Simulation summary

rev-vdW-DF2 predicts that CH2C(CH2)N adsorbed on Ni/Si-terminated NiSi(111) precovered with 2.6 Ni per nm² (1.16 nm² cell) (remark: this method missed its lab check on clean surfaces; the surface itself rearranges) has a shift in adsorption energy vs. the clean surface (positive if weaker) of 0.79 eV.
optB88-vdW//rev-vdW-DF2 gives CH3CHOH adsorbed on Ru(0001) precovered with 1.9 (MeCp) per nm² (1.59 nm² cell) (remark: the same calculation in rev-vdW-DF2 missed its lab check on clean surfaces; the clean surface's cell may differ in width) a shift in adsorption energy vs. the clean surface (positive if weaker) of 0.12 eV.
r²SCAN+rVV10//rev-vdW-DF2 gives CH3CH2OH(ad) on a Mo(110) slab preloaded with 2.3 C5H4Et groups per nm² (1.75 nm² cell) (remark: the same calculation in rev-vdW-DF2 missed its lab check on clean surfaces; the clean surface's cell may differ in width; it binds differently on the clean surface) a shift in adsorption energy vs. the clean surface (positive if weaker) of 0.52 eV.
r²SCAN+rVV10//rev-vdW-DF2 predicts that MoH2Cp2 adsorbed on Si-terminated tetragonal MoSi2(112) precovered with 4.8 CH3 per nm² (1.65 nm² cell) (remark: the same calculation in rev-vdW-DF2 missed its lab check on clean surfaces; an adsorbed state may be short-lived; it binds differently on the clean surface) has a shift in adsorption energy vs. the clean surface (positive if weaker) of 0.95 eV.